DFT results

When gaseous PF3 (10 Pa in 100 Pa of N2) is calculated with unimolecular rate theory on ωB97M-V//PBE0-D3(BJ) (remark: this method missed its lab check on main-group rates), the log10 of an upper bound on the summed rates of all one-step unimolecular decomposition channels in s⁻¹ at 100 °C is -62.5, the log10 of an upper bound on the summed rates of all one-step unimolecular decomposition channels in s⁻¹ at 200 °C is -46.6, the log10 of an upper bound on the summed rates of all one-step unimolecular decomposition channels in s⁻¹ at 300 °C is -36.2 and the log10 of an upper bound on the summed rates of all one-step unimolecular decomposition channels in s⁻¹ at 400 °C is -29.0. We ran unimolecular rate theory on ωB97M(2)//PBE0-D3(BJ) on gaseous CH2C(OH)CHCO (10 Pa in 100 Pa of N2) (remark: the same calculation in ωB97M-V missed its lab check on main-group rates; faster routes may be missing; the fastest channel needs a change of spin, so may be far slower; a species has a lower, rearranged form) and found that its log10 of an upper bound on the summed rates of all one-step unimolecular decomposition channels in s⁻¹ at 100 °C is -21.8, its log10 of an upper bound on the summed rates of all one-step unimolecular decomposition channels in s⁻¹ at 200 °C is -13.3, its log10 of an upper bound on the summed rates of all one-step unimolecular decomposition channels in s⁻¹ at 300 °C is -7.8, its log10 of an upper bound on the summed rates of all one-step unimolecular decomposition channels in s⁻¹ at 400 °C is -4.0 and its T at which k_uni,max = 0.01 s⁻¹ (upper bound, all one-step unimolecular decomposition channels) is 475 °C. When gaseous MoO2I (10 Pa in 100 Pa of N2) is calculated with unimolecular rate theory on r2SCAN-D4//PBE0-D3(BJ) (remark: the same calculation in ωB97M-V missed its lab check on main-group rates), the log10 of an upper bound on the summed rates of all one-step unimolecular decomposition channels in s⁻¹ at 100 °C is -30.7, the log10 of an upper bound on the summed rates of all one-step unimolecular decomposition channels in s⁻¹ at 200 °C is -21.7, the log10 of an upper bound on the summed rates of all one-step unimolecular decomposition channels in s⁻¹ at 300 °C is -15.9 and the log10 of an upper bound on the summed rates of all one-step unimolecular decomposition channels in s⁻¹ at 400 °C is -11.9. We ran unimolecular rate theory on PBE0-D3(BJ) on gaseous TaI5 (10 Pa in 100 Pa of N2) (remark: the same calculation in ωB97M-V missed its lab check on main-group rates) and found that its log10 of an upper bound on the summed rates of all one-step unimolecular decomposition channels in s⁻¹ at 100 °C is -8.9, its log10 of an upper bound on the summed rates of all one-step unimolecular decomposition channels in s⁻¹ at 200 °C is -3.7, its log10 of an upper bound on the summed rates of all one-step unimolecular decomposition channels in s⁻¹ at 300 °C is -0.6, its log10 of an upper bound on the summed rates of all one-step unimolecular decomposition channels in s⁻¹ at 400 °C is 1.3 and its T at which k_uni,max = 0.01 s⁻¹ (upper bound, all one-step unimolecular decomposition channels) is 250 °C. We ran unimolecular rate theory on PBE0-D3(BJ) on gaseous MoBr4 (10 Pa in 100 Pa of N2) (remark: the same calculation in ωB97M-V missed its lab check on main-group rates) and found that its log10 of an upper bound on the summed rates of all one-step unimolecular decomposition channels in s⁻¹ at 100 °C is -22.2, its log10 of an upper bound on the summed rates of all one-step unimolecular decomposition channels in s⁻¹ at 200 °C is -14.4, its log10 of an upper bound on the summed rates of all one-step unimolecular decomposition channels in s⁻¹ at 300 °C is -9.6, its log10 of an upper bound on the summed rates of all one-step unimolecular decomposition channels in s⁻¹ at 400 °C is -6.3 and its T at which k_uni,max = 0.01 s⁻¹ (upper bound, all one-step unimolecular decomposition channels) is 610 °C. We ran unimolecular rate theory on CCSD(T)//PBE0-D3(BJ) on gaseous TiCl4 (10 Pa in 100 Pa of N2) (remark: the same calculation in ωB97M-V missed its lab check on main-group rates) and found that its log10 of an upper bound on the summed rates of all one-step unimolecular decomposition channels in s⁻¹ at 100 °C is -35.1, its log10 of an upper bound on the summed rates of all one-step unimolecular decomposition channels in s⁻¹ at 200 °C is -24.4, its log10 of an upper bound on the summed rates of all one-step unimolecular decomposition channels in s⁻¹ at 300 °C is -17.6 and its log10 of an upper bound on the summed rates of all one-step unimolecular decomposition channels in s⁻¹ at 400 °C is -13.0. When gaseous CoO (10 Pa in 100 Pa of N2) is calculated with unimolecular rate theory on CCSD(T)//PBE0-D3(BJ) (remark: the same calculation in ωB97M-V missed its lab check on main-group rates; a large T1 diagnostic; the program warned about an electronic state), the log10 of an upper bound on the summed rates of all one-step unimolecular decomposition channels in s⁻¹ at 100 °C is -45.2, the log10 of an upper bound on the summed rates of all one-step unimolecular decomposition channels in s⁻¹ at 200 °C is -34.2, the log10 of an upper bound on the summed rates of all one-step unimolecular decomposition channels in s⁻¹ at 300 °C is -27.1 and the log10 of an upper bound on the summed rates of all one-step unimolecular decomposition channels in s⁻¹ at 400 °C is -22.1. We ran unimolecular rate theory on ωB97M(2)//PBE0-D3(BJ) on gaseous Ru(PF3)5 (10 Pa in 100 Pa of N2) (remark: the same calculation in ωB97M-V missed its lab check on main-group rates) and found that its log10 of an upper bound on the summed rates of all one-step unimolecular decomposition channels in s⁻¹ at 100 °C is -7.1, its log10 of an upper bound on the summed rates of all one-step unimolecular decomposition channels in s⁻¹ at 200 °C is -1.5, its log10 of an upper bound on the summed rates of all one-step unimolecular decomposition channels in s⁻¹ at 300 °C is 2.2, its log10 of an upper bound on the summed rates of all one-step unimolecular decomposition channels in s⁻¹ at 400 °C is 4.8 and its T at which k_uni,max = 0.01 s⁻¹ (upper bound, all one-step unimolecular decomposition channels) is 190 °C. We ran unimolecular rate theory on CCSD(T)//PBE0-D3(BJ) on gaseous cyclo[C(CH3)(SiH3)CHCHCHCH] (10 Pa in 100 Pa of N2) (remark: the same calculation in ωB97M-V missed its lab check on main-group rates; faster routes may be missing) and found that its log10 of an upper bound on the summed rates of all one-step unimolecular decomposition channels in s⁻¹ at 100 °C is -19.6, its log10 of an upper bound on the summed rates of all one-step unimolecular decomposition channels in s⁻¹ at 200 °C is -11.4, its log10 of an upper bound on the summed rates of all one-step unimolecular decomposition channels in s⁻¹ at 300 °C is -6.1, its log10 of an upper bound on the summed rates of all one-step unimolecular decomposition channels in s⁻¹ at 400 °C is -2.3 and its T at which k_uni,max = 0.01 s⁻¹ (upper bound, all one-step unimolecular decomposition channels) is 410 °C. We ran unimolecular rate theory on ωB97M(2)//PBE0-D3(BJ) on gaseous MoOCl4 (10 Pa in 100 Pa of N2) (remark: the same calculation in ωB97M-V missed its lab check on main-group rates) and found that its log10 of an upper bound on the summed rates of all one-step unimolecular decomposition channels in s⁻¹ at 100 °C is -11.0, its log10 of an upper bound on the summed rates of all one-step unimolecular decomposition channels in s⁻¹ at 200 °C is -5.7, its log10 of an upper bound on the summed rates of all one-step unimolecular decomposition channels in s⁻¹ at 300 °C is -2.4, its log10 of an upper bound on the summed rates of all one-step unimolecular decomposition channels in s⁻¹ at 400 °C is -0.2 and its T at which k_uni,max = 0.01 s⁻¹ (upper bound, all one-step unimolecular decomposition channels) is 315 °C. We ran unimolecular rate theory on PBE0-D3(BJ) on gaseous PtF2 (10 Pa in 100 Pa of N2) (remark: the same calculation in ωB97M-V missed its lab check on main-group rates; spin-orbit coupling is treated only roughly) and found that its log10 of an upper bound on the summed rates of all one-step unimolecular decomposition channels in s⁻¹ at 100 °C is -48.1, its log10 of an upper bound on the summed rates of all one-step unimolecular decomposition channels in s⁻¹ at 200 °C is -35.7, its log10 of an upper bound on the summed rates of all one-step unimolecular decomposition channels in s⁻¹ at 300 °C is -27.6 and its log10 of an upper bound on the summed rates of all one-step unimolecular decomposition channels in s⁻¹ at 400 °C is -22.0. We ran unimolecular rate theory on PBE0-D3(BJ) on gaseous CH3NCNCH3 (10 Pa in 100 Pa of N2) (remark: the same calculation in ωB97M-V missed its lab check on main-group rates; faster routes may be missing) and found that its log10 of an upper bound on the summed rates of all one-step unimolecular decomposition channels in s⁻¹ at 100 °C is -22.6, its log10 of an upper bound on the summed rates of all one-step unimolecular decomposition channels in s⁻¹ at 200 °C is -14.0, its log10 of an upper bound on the summed rates of all one-step unimolecular decomposition channels in s⁻¹ at 300 °C is -8.3, its log10 of an upper bound on the summed rates of all one-step unimolecular decomposition channels in s⁻¹ at 400 °C is -4.4 and its T at which k_uni,max = 0.01 s⁻¹ (upper bound, all one-step unimolecular decomposition channels) is 485 °C. We ran unimolecular rate theory on CCSD(T)//PBE0-D3(BJ) on gaseous RuF3 (10 Pa in 100 Pa of N2) (remark: the same calculation in ωB97M-V missed its lab check on main-group rates; spin-orbit coupling is treated only roughly) and found that its log10 of an upper bound on the summed rates of all one-step unimolecular decomposition channels in s⁻¹ at 100 °C is -28.3, its log10 of an upper bound on the summed rates of all one-step unimolecular decomposition channels in s⁻¹ at 200 °C is -19.8, its log10 of an upper bound on the summed rates of all one-step unimolecular decomposition channels in s⁻¹ at 300 °C is -14.3 and its log10 of an upper bound on the summed rates of all one-step unimolecular decomposition channels in s⁻¹ at 400 °C is -10.5. We ran unimolecular rate theory on ωB97M(2)//PBE0-D3(BJ) on gaseous NbF3 (10 Pa in 100 Pa of N2) (remark: the same calculation in ωB97M-V missed its lab check on main-group rates; a ground state's spin is unsure) and found that its log10 of an upper bound on the summed rates of all one-step unimolecular decomposition channels in s⁻¹ at 100 °C is -61.7, its log10 of an upper bound on the summed rates of all one-step unimolecular decomposition channels in s⁻¹ at 200 °C is -45.9, its log10 of an upper bound on the summed rates of all one-step unimolecular decomposition channels in s⁻¹ at 300 °C is -35.6 and its log10 of an upper bound on the summed rates of all one-step unimolecular decomposition channels in s⁻¹ at 400 °C is -28.5. When gaseous Ni(acac)2 (10 Pa in 100 Pa of N2, acac: acetylacetonate) is calculated with unimolecular rate theory on r2SCAN-D4//PBE0-D3(BJ) (remark: the same calculation in ωB97M-V missed its lab check on main-group rates; the fastest channel needs a change of spin, so may be far slower; the program warned about an electronic state; a ground state's spin is unsure), the log10 of an upper bound on the summed rates of all one-step unimolecular decomposition channels in s⁻¹ at 100 °C is -18.6, the log10 of an upper bound on the summed rates of all one-step unimolecular decomposition channels in s⁻¹ at 200 °C is -10.0, the log10 of an upper bound on the summed rates of all one-step unimolecular decomposition channels in s⁻¹ at 300 °C is -4.3, the log10 of an upper bound on the summed rates of all one-step unimolecular decomposition channels in s⁻¹ at 400 °C is -0.3 and the T at which k_uni,max = 0.01 s⁻¹ (upper bound, all one-step unimolecular decomposition channels) is 355 °C. We ran unimolecular rate theory on PBE0-D3(BJ) on gaseous Co(acac)2 (10 Pa in 100 Pa of N2, acac: acetylacetonate) (remark: the same calculation in ωB97M-V missed its lab check on main-group rates) and found that its log10 of an upper bound on the summed rates of all one-step unimolecular decomposition channels in s⁻¹ at 100 °C is -21.4, its log10 of an upper bound on the summed rates of all one-step unimolecular decomposition channels in s⁻¹ at 200 °C is -13.6, its log10 of an upper bound on the summed rates of all one-step unimolecular decomposition channels in s⁻¹ at 300 °C is -8.6, its log10 of an upper bound on the summed rates of all one-step unimolecular decomposition channels in s⁻¹ at 400 °C is -5.1 and its T at which k_uni,max = 0.01 s⁻¹ (upper bound, all one-step unimolecular decomposition channels) is 520 °C. We ran unimolecular rate theory on CCSD(T)//PBE0-D3(BJ) on gaseous Al(MeCp)I2 (10 Pa in 100 Pa of N2) (remark: the same calculation in ωB97M-V missed its lab check on main-group rates) and found that its log10 of an upper bound on the summed rates of all one-step unimolecular decomposition channels in s⁻¹ at 100 °C is -16.5, its log10 of an upper bound on the summed rates of all one-step unimolecular decomposition channels in s⁻¹ at 200 °C is -10.3, its log10 of an upper bound on the summed rates of all one-step unimolecular decomposition channels in s⁻¹ at 300 °C is -6.3, its log10 of an upper bound on the summed rates of all one-step unimolecular decomposition channels in s⁻¹ at 400 °C is -3.4 and its T at which k_uni,max = 0.01 s⁻¹ (upper bound, all one-step unimolecular decomposition channels) is 465 °C. We ran unimolecular rate theory on ωB97M-V//PBE0-D3(BJ) on gaseous HI (10 Pa in 100 Pa of N2) (remark: this method missed its lab check on main-group rates) and found that its log10 of an upper bound on the summed rates of all one-step unimolecular decomposition channels in s⁻¹ at 100 °C is -32.4, its log10 of an upper bound on the summed rates of all one-step unimolecular decomposition channels in s⁻¹ at 200 °C is -24.1, its log10 of an upper bound on the summed rates of all one-step unimolecular decomposition channels in s⁻¹ at 300 °C is -18.8 and its log10 of an upper bound on the summed rates of all one-step unimolecular decomposition channels in s⁻¹ at 400 °C is -15.0. When gaseous SiCl2F2 (10 Pa in 100 Pa of N2) is calculated with unimolecular rate theory on PBE0-D3(BJ) (remark: the same calculation in ωB97M-V missed its lab check on main-group rates), the log10 of an upper bound on the summed rates of all one-step unimolecular decomposition channels in s⁻¹ at 100 °C is -48.3, the log10 of an upper bound on the summed rates of all one-step unimolecular decomposition channels in s⁻¹ at 200 °C is -34.8, the log10 of an upper bound on the summed rates of all one-step unimolecular decomposition channels in s⁻¹ at 300 °C is -26.1 and the log10 of an upper bound on the summed rates of all one-step unimolecular decomposition channels in s⁻¹ at 400 °C is -20.1. When gaseous MoOBr2 (10 Pa in 100 Pa of N2) is calculated with unimolecular rate theory on PBE0-D3(BJ) (remark: the same calculation in ωB97M-V missed its lab check on main-group rates), the log10 of an upper bound on the summed rates of all one-step unimolecular decomposition channels in s⁻¹ at 100 °C is -37.4, the log10 of an upper bound on the summed rates of all one-step unimolecular decomposition channels in s⁻¹ at 200 °C is -26.9, the log10 of an upper bound on the summed rates of all one-step unimolecular decomposition channels in s⁻¹ at 300 °C is -20.1 and the log10 of an upper bound on the summed rates of all one-step unimolecular decomposition channels in s⁻¹ at 400 °C is -15.4. When gaseous SiCl3N(CH3)2 (10 Pa in 100 Pa of N2) is calculated with unimolecular rate theory on ωB97M-V//PBE0-D3(BJ) (remark: this method missed its lab check on main-group rates), the log10 of an upper bound on the summed rates of all one-step unimolecular decomposition channels in s⁻¹ at 100 °C is -31.4, the log10 of an upper bound on the summed rates of all one-step unimolecular decomposition channels in s⁻¹ at 200 °C is -20.7, the log10 of an upper bound on the summed rates of all one-step unimolecular decomposition channels in s⁻¹ at 300 °C is -13.7, the log10 of an upper bound on the summed rates of all one-step unimolecular decomposition channels in s⁻¹ at 400 °C is -8.8 and the T at which k_uni,max = 0.01 s⁻¹ (upper bound, all one-step unimolecular decomposition channels) is 610 °C. We ran unimolecular rate theory on ωB97M-V//PBE0-D3(BJ) on gaseous Mo(C6H6)2 (10 Pa in 100 Pa of N2) (remark: this method missed its lab check on main-group rates; unsure, as CCSD(T) disagrees) and found that its log10 of an upper bound on the summed rates of all one-step unimolecular decomposition channels in s⁻¹ at 100 °C is -26.7, its log10 of an upper bound on the summed rates of all one-step unimolecular decomposition channels in s⁻¹ at 200 °C is -17.1, its log10 of an upper bound on the summed rates of all one-step unimolecular decomposition channels in s⁻¹ at 300 °C is -10.8, its log10 of an upper bound on the summed rates of all one-step unimolecular decomposition channels in s⁻¹ at 400 °C is -6.5 and its T at which k_uni,max = 0.01 s⁻¹ (upper bound, all one-step unimolecular decomposition channels) is 545 °C. When gaseous CH3CH2CH3 (10 Pa in 100 Pa of N2) is calculated with unimolecular rate theory on ωB97M-V//PBE0-D3(BJ) (remark: this method missed its lab check on main-group rates), the log10 of an upper bound on the summed rates of all one-step unimolecular decomposition channels in s⁻¹ at 100 °C is -32.6, the log10 of an upper bound on the summed rates of all one-step unimolecular decomposition channels in s⁻¹ at 200 °C is -21.6, the log10 of an upper bound on the summed rates of all one-step unimolecular decomposition channels in s⁻¹ at 300 °C is -14.4, the log10 of an upper bound on the summed rates of all one-step unimolecular decomposition channels in s⁻¹ at 400 °C is -9.5 and the T at which k_uni,max = 0.01 s⁻¹ (upper bound, all one-step unimolecular decomposition channels) is 665 °C. When gaseous C2H6 (10 Pa in 100 Pa of N2) is calculated with unimolecular rate theory on ωB97M(2)//PBE0-D3(BJ) (remark: the same calculation in ωB97M-V missed its lab check on main-group rates; faster routes may be missing), the log10 of an upper bound on the summed rates of all one-step unimolecular decomposition channels in s⁻¹ at 100 °C is -35.8, the log10 of an upper bound on the summed rates of all one-step unimolecular decomposition channels in s⁻¹ at 200 °C is -24.8, the log10 of an upper bound on the summed rates of all one-step unimolecular decomposition channels in s⁻¹ at 300 °C is -17.6 and the log10 of an upper bound on the summed rates of all one-step unimolecular decomposition channels in s⁻¹ at 400 °C is -12.7. We ran unimolecular rate theory on PBE0-D3(BJ) on gaseous cyclo[C(CH(CH3)2)CH2CH2C(CH3)CHCH] (10 Pa in 100 Pa of N2) (remark: the same calculation in ωB97M-V missed its lab check on main-group rates; faster routes may be missing) and found that its log10 of an upper bound on the summed rates of all one-step unimolecular decomposition channels in s⁻¹ at 100 °C is -17.6, its log10 of an upper bound on the summed rates of all one-step unimolecular decomposition channels in s⁻¹ at 200 °C is -9.8, its log10 of an upper bound on the summed rates of all one-step unimolecular decomposition channels in s⁻¹ at 300 °C is -4.7, its log10 of an upper bound on the summed rates of all one-step unimolecular decomposition channels in s⁻¹ at 400 °C is -1.1 and its T at which k_uni,max = 0.01 s⁻¹ (upper bound, all one-step unimolecular decomposition channels) is 370 °C. When gaseous cyclo[C(CH3)(SiI3)CHCHCHCH] (10 Pa in 100 Pa of N2) is calculated with unimolecular rate theory on ωB97M-V//PBE0-D3(BJ) (remark: this method missed its lab check on main-group rates; faster routes may be missing), the log10 of an upper bound on the summed rates of all one-step unimolecular decomposition channels in s⁻¹ at 100 °C is -16.8, the log10 of an upper bound on the summed rates of all one-step unimolecular decomposition channels in s⁻¹ at 200 °C is -8.8, the log10 of an upper bound on the summed rates of all one-step unimolecular decomposition channels in s⁻¹ at 300 °C is -3.7, the log10 of an upper bound on the summed rates of all one-step unimolecular decomposition channels in s⁻¹ at 400 °C is -0.1 and the T at which k_uni,max = 0.01 s⁻¹ (upper bound, all one-step unimolecular decomposition channels) is 340 °C. We ran unimolecular rate theory on ωB97M(2)//PBE0-D3(BJ) on gaseous PtF4 (10 Pa in 100 Pa of N2) (remark: the same calculation in ωB97M-V missed its lab check on main-group rates; spin-orbit coupling is treated only roughly) and found that its log10 of an upper bound on the summed rates of all one-step unimolecular decomposition channels in s⁻¹ at 100 °C is -22.7, its log10 of an upper bound on the summed rates of all one-step unimolecular decomposition channels in s⁻¹ at 200 °C is -15.0, its log10 of an upper bound on the summed rates of all one-step unimolecular decomposition channels in s⁻¹ at 300 °C is -10.1, its log10 of an upper bound on the summed rates of all one-step unimolecular decomposition channels in s⁻¹ at 400 °C is -6.8 and its T at which k_uni,max = 0.01 s⁻¹ (upper bound, all one-step unimolecular decomposition channels) is 635 °C. When gaseous CHCOH (10 Pa in 100 Pa of N2) is calculated with unimolecular rate theory on ωB97M-V//PBE0-D3(BJ) (remark: this method missed its lab check on main-group rates; faster routes may be missing), the log10 of an upper bound on the summed rates of all one-step unimolecular decomposition channels in s⁻¹ at 100 °C is -27.3, the log10 of an upper bound on the summed rates of all one-step unimolecular decomposition channels in s⁻¹ at 200 °C is -18.9, the log10 of an upper bound on the summed rates of all one-step unimolecular decomposition channels in s⁻¹ at 300 °C is -13.5, the log10 of an upper bound on the summed rates of all one-step unimolecular decomposition channels in s⁻¹ at 400 °C is -9.7 and the T at which k_uni,max = 0.01 s⁻¹ (upper bound, all one-step unimolecular decomposition channels) is 790 °C. We ran unimolecular rate theory on CCSD(T)//PBE0-D3(BJ) on gaseous cyclo[CHCHCHCHCHCHCHCH] (10 Pa in 100 Pa of N2) (remark: the same calculation in ωB97M-V missed its lab check on main-group rates; faster routes may be missing) and found that its log10 of an upper bound on the summed rates of all one-step unimolecular decomposition channels in s⁻¹ at 100 °C is -39.8, its log10 of an upper bound on the summed rates of all one-step unimolecular decomposition channels in s⁻¹ at 200 °C is -27.7, its log10 of an upper bound on the summed rates of all one-step unimolecular decomposition channels in s⁻¹ at 300 °C is -19.8 and its log10 of an upper bound on the summed rates of all one-step unimolecular decomposition channels in s⁻¹ at 400 °C is -14.2. When gaseous RhF5 (10 Pa in 100 Pa of N2) is calculated with unimolecular rate theory on PBE0-D3(BJ) (remark: the same calculation in ωB97M-V missed its lab check on main-group rates), the log10 of an upper bound on the summed rates of all one-step unimolecular decomposition channels in s⁻¹ at 100 °C is -4.5, the log10 of an upper bound on the summed rates of all one-step unimolecular decomposition channels in s⁻¹ at 200 °C is -0.9, the log10 of an upper bound on the summed rates of all one-step unimolecular decomposition channels in s⁻¹ at 300 °C is 1.3, the log10 of an upper bound on the summed rates of all one-step unimolecular decomposition channels in s⁻¹ at 400 °C is 2.7 and the T at which k_uni,max = 0.01 s⁻¹ (upper bound, all one-step unimolecular decomposition channels) is 165 °C. We ran unimolecular rate theory on r2SCAN-D4//PBE0-D3(BJ) on gaseous ScCp2Cl (10 Pa in 100 Pa of N2) (remark: the same calculation in ωB97M-V missed its lab check on main-group rates; faster routes may be missing) and found that its log10 of an upper bound on the summed rates of all one-step unimolecular decomposition channels in s⁻¹ at 100 °C is -37.8, its log10 of an upper bound on the summed rates of all one-step unimolecular decomposition channels in s⁻¹ at 200 °C is -23.8, its log10 of an upper bound on the summed rates of all one-step unimolecular decomposition channels in s⁻¹ at 300 °C is -15.5, its log10 of an upper bound on the summed rates of all one-step unimolecular decomposition channels in s⁻¹ at 400 °C is -10.1 and its T at which k_uni,max = 0.01 s⁻¹ (upper bound, all one-step unimolecular decomposition channels) is 645 °C. We ran unimolecular rate theory on ωB97M(2)//PBE0-D3(BJ) on gaseous Ru(MeCp)2 (10 Pa in 100 Pa of N2) (remark: the same calculation in ωB97M-V missed its lab check on main-group rates) and found that its log10 of an upper bound on the summed rates of all one-step unimolecular decomposition channels in s⁻¹ at 100 °C is -37.4, its log10 of an upper bound on the summed rates of all one-step unimolecular decomposition channels in s⁻¹ at 200 °C is -25.9, its log10 of an upper bound on the summed rates of all one-step unimolecular decomposition channels in s⁻¹ at 300 °C is -18.4, its log10 of an upper bound on the summed rates of all one-step unimolecular decomposition channels in s⁻¹ at 400 °C is -13.2 and its T at which k_uni,max = 0.01 s⁻¹ (upper bound, all one-step unimolecular decomposition channels) is 790 °C.